First-principles data

crystal  space group  case  theory  remark  result
GaMoO4  I41md  (100) surface, ending in O over GaMoO2, from the bulk band edges  hybrid DFT (HSE06)  -  electron affinity 4.57 eV
CaGa2As2  R-3m, rhombohedral  vacancy on the calcium sublattice, Δμ at the growth limit of lowest defect ΔH_f  r2SCAN with HSE06 band edges  further charges may be stable  formation energy with Fermi level at valence band top (charge -2) 0.04 eV